Calculated properties

## a-SiO_x with x = 1.5 (simulation cell: Si$_{44}$O$_{66}$), one N2 molecule, at rest in the deepest energy well of a single cell, centered 3.29 Å from the closest atom of the undisturbed matrix, with a closest contact of 3.18 Å between N and O
r2SCAN+rVV10 results
remark: the glass is a bond-switching model
net charge of the molecule from Bader analysis: -0.01 e
intramolecular bond distance: 1.112 Å
max. glass-atom displacement: 0.02 Å
strain energy of the glass network: 0.00 eV

## a-SiO_x with x = 1.75 (simulation cell: Si$_{40}$O$_{70}$), one triplet O2 molecule, site of lowest insertion energy in one supercell, nearest atom of the unperturbed glass 3.19 Å from its center, tightest contact O–O 3.10 Å, thermal motion neglected
r2SCAN+rVV10 results
remark: the glass is a bond-switching model; the search can miss sites where the gas takes an electron or reacts
net charge of the molecule from Bader analysis: -0.01 e
on-molecule spin as a fraction of the free-molecule spin (S/S$_{free}$): 0.99
intramolecular bond distance: 1.225 Å
max. glass-atom displacement: 0.02 Å
strain energy of the glass network: 0.00 eV

## a-GeO$_{2}$, one HF molecule, at rest in the deepest energy well of a single cell, centered 2.4 Å from the closest atom of the undisturbed matrix, with a closest contact of 1.45 Å between H and O
r2SCAN+rVV10 results
remark: a learned potential made the glass
net charge of the molecule from Bader analysis: -0.02 e
intramolecular bond distance: 1.001 Å
max. glass-atom displacement: 0.35 Å
strain energy of the glass network: 0.44 eV